{"compound": "H_i defect in amorphous In-Ga-Zn oxide, cation ratio In:Ga:Zn = 5:1:6", "method": "HSE06 (relaxed in HSE06)", "remark": "a learned potential made the glass; not checked against measurements; the RPA puts such levels lower in energy; some of its traps are shallow in r2SCAN, and may ionise in a larger cell", "standard deviation over samples of the +1/-1 transition level, between each charge's most stable site [eV]": 0.11}
{"compound": "AlAs", "space_group": "F-43m, No. 216", "system": "slip by 1/2[1-10] on the (110) plane", "method": "DFT (r2SCAN)", "remark": "not checked against measurements", "unstable stacking energy, atoms relaxed only perpendicular to the fault plane [mJ/m²]": 1618, "u_max/u_slip on the γ-line, with relaxation only perpendicular to the slip plane": 0.5, "theoretical shear strength from the maximum slope of the γ-surface slip path, with relaxation only perpendicular to the slip plane [GPa]": 13.43}
{"compound": "amorphous InGaZnO4 (cooled at 270 K/ps)", "system": "O atom (bonded to 2 Ga and 1 Zn; to 1 In, 1 Ga and 1 Zn without the defect; 3.92 Å from the defect) at an O vacancy holding one H (charge +1; as H on metal; the missing O was bonded to 1 In, 1 Ga and 2 Zn; nearest metals Zn at 1.6 Å, In at 2.2 Å, Zn at 2.6 Å, Ga at 3.1 Å and In at 3.4 Å)", "method": "HSE06 on r²SCAN geometries", "remark": "such values missed their lab check; a learned potential made the glass; includes a lasting rearrangement of the glass", "¹⁷O quadrupole coupling constant (C_Q) [MHz]": 4.89}
{"compound": "elementary step C2H2* + O* → CHC* + OH* on Rh(111)", "method": "rev-vdW-DF2", "remark": "not checked against measurements", "reaction energy E_rxn, non-interacting separate adsorbates [eV]": 0.56}
{"compound": "aqueous cleavage of the Si-As bond of Si(OH)3-AsH2 (a cluster model of arsenic-doped silicon) by OH⁻", "system": "3 further explicit waters, etchant at 1 mol/L, associative path", "method": "ωB97M-V/C-PCM//B3LYP-D4", "remark": "this method missed its lab check", "G_rel of the reactant complex (RC) at 25 °C, with the infinitely separated reactants set to zero [kJ mol⁻¹]": -22.8, "free energy of TS1 (Si–O formation with H transfer) relative to the isolated reactants at 25 °C [kJ mol⁻¹]": 34.5, "relative free energy ΔG of the adduct IM1 at 25 °C (separated reactants taken as zero) [kJ mol⁻¹]": -8.9, "ΔG(IM2) relative to isolated reactants (bond cleaved, new group on central atom, T = 25 °C) [kJ mol⁻¹]": -64.4, "ΔG(TS3, H transfer) vs. separated reactants at 25 °C [kJ mol⁻¹]": -41.5, "Gibbs free energy of the product complex relative to the separated reactants at 25 °C [kJ mol⁻¹]": -82.7}
{"compound": "C replacing Si at a (101) twin boundary in NiSi (MnP-type)", "system": "1.98 solute atoms per nm²", "method": "DFT (r2SCAN)", "remark": "a lower structure may exist", "shortest C–Si interatomic distance [Å]": 1.98, "shortest C–Ni interatomic distance [Å]": 2.04, "net Bader charge of the C solute atom [e]": -1.64, "normal expansion relative to the clean grain boundary [Å]": 0.00}
{"compound": "MoOBr adsorbed on Mo(111)", "method": "detailed balance with unit sticking on optB88-vdW//rev-vdW-DF2", "remark": "the same calculation in rev-vdW-DF2 missed its lab check on binding energies", "log10(kd/s⁻¹) for desorption at 200 °C": -53.7, "log10(kd/s⁻¹) for desorption at 300 °C": -41.1, "log10(kd/s⁻¹) for desorption at 400 °C": -32.2}
{"compound": "the gas-phase dissociation SiHClBrI⁻ → SiHClI + Br⁻", "method": "ωB97M-V//ωB97X-D3(BJ)", "remark": "not checked against measurements", "energy change on dissociation at 0 K [eV]": 1.69}
{"compound": "gaseous RuH2", "system": "name: ruthenium dihydride", "method": "ωB97X-D3(BJ)", "Hirshfeld charge on Ru [e]": 0.23, "q_Hirshfeld per H atom [e]": -0.12, "spin population (Hirshfeld) of the ruthenium atom": 2.00, "unpaired spin population on each hydrogen from Hirshfeld analysis": 0.00}
{"compound": "SiC", "space_group": "F-43m, No. 216", "system": "Ge replacing C at the coherent twin interface with (111) twin plane, a rotation twin, charge 0", "method": "DFT (r2SCAN)", "net atomic charge of Ge from Bader analysis, site nearest the fault plane [e]": -2.17, "d_min(Ge–X) at the site nearest the fault plane, X = any neighboring atom [Å]": 2.163, "Bader charge of Ge far from the fault [e]": -2.19, "Ge nearest-neighbour distance far from the fault plane [Å]": 2.163, "defect relaxation volume away from the fault, in the bulk-like region [Å³]": 16.7}
{"compound": "an antiparallel bilayer of GaSe in AbbA CbbC stacking", "system": "sites lettered from the bottom, anions in capitals", "method": "optB86b-vdW", "remark": "not checked against measurements", "interlayer shear mode (SM) frequency for rigid layers [1/cm]": 13.9, "interlayer breathing mode frequency in the rigid-layer approximation [1/cm]": 23.9}
{"compound": "Al", "space_group": "Fm-3m", "system": "Au on Al's site at the top of the slip by 1/6[11-2] on (111)", "method": "DFT (r2SCAN)", "remark": "not checked against measurements", "ΔE_seg (site adjacent to the fault plane, nearest position, negative = segregation favored) [eV]": -0.048, "change in fault energy per 1% of sites, estimated for a dilute random solid solution [mJ/m²]": -1.3}
{"compound": "single Mo adatom on the W(110) surface whose outermost layer is one-quarter Ag", "method": "transition-state theory on PBEsol with r²SCAN+rVV10's prefactor", "remark": "not checked against measurements; the added element's arrangement is assumed", "Γ_hop per path in the easiest direction at 25 °C [s⁻¹]": 5e-22, "Γ_hop per path in the easiest direction at 100 °C [s⁻¹]": 3.6e-15, "Γ_hop per path in the easiest direction at 250 °C [s⁻¹]": 2.4e-07, "Γ_hop per path in the easiest direction at 400 °C [s⁻¹]": 0.0052}
{"compound": "pristine TiN(100)", "system": "reaction SiPh(OMe)3 → C9H13O3Si* + H* (by C-H scission, with the H going to the surface's N; SiPh(OMe)3 = trimethoxy(phenyl)silane), 1.16 nm² cell", "method": "rev-vdW-DF2//r²SCAN+rVV10", "remark": "not checked against measurements", "adsorbed-product state energy with respect to the isolated reactants [eV]": -0.89}
{"compound": "a free-standing (001) film of 4 cation layers cut from anatase (I41/amd) TiO2", "system": "bare", "method": "HSE06 on r²SCAN+rVV10 geometries", "remark": "not checked against measurements; the k-mesh can miss a band edge", "mean IE of the two faces [eV]": 7.49, "E_vac − E_CBM averaged over both faces [eV]": 3.97, "calculated band gap Eg (counting any surface states) [eV]": 3.52}
{"compound": "[RuF(H2O)5]²⁺(aq)", "system": "octahedral, doublet", "method": "B3LYP-D4/C-PCM with 12 explicit outer waters", "mean bond length ⟨Ru–F⟩ [Å]": 1.979, "average Ru–O distance to the coordinated water molecules [Å]": 2.064, "no. of H-bonds donated to outer H₂O": 10, "number of H-bonds accepted by the solute from the outer waters": 2}
{"compound": "the aqueous equilibrium HS⁻ ⇌ S²⁻ + H⁺", "system": "ligand, in any protonation state: sulfide", "method": "PBE0-D3(BJ)/SMD//B3LYP-D4 with 12 explicit outer waters", "remark": "the method's mean absolute error on like measurements is 1.6 log units", "−log₁₀ Ka (T = 25 °C)": 18.2}
{"compound": "ferroelectric LiNbO3", "space_group": "R3c", "system": "S on O's site", "method": "DD-RSH-CAM", "shortest S–O bond length, q = +6 [Å]": 1.54, "displacement of S from the lattice site in charge state +6 [Å]": 2.24, "shortest S–O bond length, q = +2 [Å]": 1.65, "displacement of S from the lattice site in charge state +2 [Å]": 0.74, "shortest S–Li bond length, q = 0 [Å]": 2.24, "displacement of S from the lattice site in charge state 0 [Å]": 0.35}
{"compound": "amorphous HfO2 with 6.7 OH per nm²", "system": "reaction Hf(NMe2)4 → HfC8H24N4(H)* (in which the surface's O-H bond parts, with what it took from the surface in brackets; Hf(NMe2)4 = tetrakis(dimethylamido)hafnium) at a full inhibitor layer of ethanol (bound by EtOH + OH* → C2H5O* + H2O; 5.9 per nm²), less one molecule per cell,, 1.19 nm² cell, gas at 10 Pa", "method": "transition-state theory on r²SCAN+rVV10", "remark": "not checked against measurements; one patch of a glass that a learned potential made; with estimated vibrations", "log₁₀ of the Arrhenius prefactor for the surface reaction starting from the adsorbed state, in s⁻¹, at 250 °C": 9.9, "base-10 logarithm of the unimolecular rate constant from the adsorbed state in s⁻¹ at 250 °C": 3.6}
{"compound": "an isolated pair of neutral Sr and Tc atoms", "system": "lowest electronic state found, relative to the separate atoms", "method": "scalar-relativistic LDA", "remark": "not checked against measurements", "E_int at R = 0.3 Å [eV]": 9936.5, "E_int at R = 0.35 Å [eV]": 6684.1, "E_int at R = 0.4 Å [eV]": 4743.2, "E_int at R = 0.45 Å [eV]": 3368.1, "E_int at R = 0.5 Å [eV]": 2404.3, "E_int at R = 0.6 Å [eV]": 1328.3}
{"compound": "gas-phase reaction Si2Cl6 → 2 SiCl3", "method": "a collision-limit estimate on CCSD(T)//PBE0-D3(BJ) with Lindemann falloff", "remark": "not checked against measurements", "lg(k_upper / s⁻¹) at 300 °C, 100 Pa of N2": -9.7}
{"compound": "OH-terminated amorphous Al2O3 (7.2 OH nm⁻²)", "system": "reaction [C6H5O]* + MoO2Cl2 → Cl* + [C6H5O]MoO2Cl at a full inhibitor layer of phenol (bound by phenol + OH* → C6H5O* + H2O; 3.6 per nm²), less one molecule per cell,, 1.11 nm² cell, gas at 10 Pa", "method": "transition-state theory on optB88-vdW//r²SCAN+rVV10", "remark": "not checked against measurements; from a constrained structure, not a true saddle; one patch of a glass that a learned potential made; the slab has a lower form; the top may be a constrained point on the way into the layer; with estimated vibrations", "log10 of the site-normalized net reaction rate in s⁻¹ at 250 °C, with competing channels neglected": -0.8, "log10 of the site-normalized net reaction rate in s⁻¹ at 400 °C, with competing channels neglected": -0.1, "log10 of the site-normalized net reaction rate in s⁻¹ at 550 °C, with competing channels neglected": -0.1}
{"compound": "a-Si3N4 with 4.3 NH2/nm² and 4.3 NH/nm²", "system": "MoCl5 adsorbed on a full inhibitor layer of pivalic acid (bound by tBuCOOH + NH2* → C5H9O2* + NH3; 3.4 per nm²), 1.16 nm² cell", "method": "r²SCAN+rVV10", "remark": "one patch of a glass that a learned potential made; the slab has a lower form", "d(Cl_mol···H_inh), shortest [Å]": 2.91, "vertical distance of the precursor's Mo above the undisturbed layer's highest heavy atom [Å]": 2.3, "net charge of the adsorbed molecule by Bader charge analysis [e]": -0.20}
{"compound": "gas-phase reaction HfI4 + H2S → HfI3(SH) + HI", "method": "ωB97M(2)//PBE0-D3(BJ)", "remark": "not checked against measurements", "reaction enthalpy at 298 K [kJ mol⁻¹]": 55.9}